At the r2SCAN level, ordered LaCoSi1.5Ge1.5 [Pmm2, orthorhombic] (1/1 superlattice) shows a mean distance from Ge to its nearest neighbour of 2.322 Å.